{"formula": "monoclinic PtNiCu2Al6", "sg": "Cm, monoclinic", "case": "substitutional iridium on the platinum site, 1 in 4", "xc": "MACE-MPA-0 (machine-learned potential)", "substitution energy [eV]": 0.2}
{"formula": "rhombohedral BiFeO3", "case": "substitutional antimony on the iron site, 1 in 8", "xc": "DFT-PBEsol", "remark": "doubtful", "substitution energy [eV]": 1.0}
{"formula": "monoclinic La2AgGa10", "sg": "C2/m, monoclinic", "case": "substitutional indium on the gallium site (site 1 of 4), 1 in 40", "xc": "DFT-r2SCAN", "substitution energy [eV]": 0.3}
{"formula": "orthorhombic Nb5Si3", "sg": "Fmmm, orthorhombic", "case": "substitutional bismuth on the niobium site (4-fold site), 1 in 20", "xc": "WC", "remark": "doubtful: it includes the strain energy of another functional's geometry", "substitution energy [eV]": 5.5}
{"formula": "Ca2IrB", "sg": "R3m", "case": "Al substituting for B, 1 in 13", "xc": "DFT-HSE06", "remark": "doubtful", "substitution energy [eV]": -0.9}
{"formula": "rhombohedral Pt2BiSe3", "sg": "R-3m, rhombohedral", "case": "substitutional tin on the bismuth site, 1 in 4", "xc": "DFT (LDA)", "remark": "doubtful: it includes the strain energy of another functional's geometry", "substitution energy [eV]": -0.3}
{"formula": "anti-CdI2-type Ti2O", "sg": "P-3m1, trigonal", "case": "substitutional rhenium on the titanium site, 1 in 18", "xc": "DFT-PBEsol", "substitution energy [eV]": 2.9}
{"formula": "cubic Pt7Cu", "sg": "Fm-3m, cubic", "case": "substitutional tin on the platinum site (next to 2 Cu and 10 Pt), 1 in 28", "xc": "SOGGA", "remark": "doubtful: it includes the strain energy of another functional's geometry", "substitution energy [eV]": -1.2}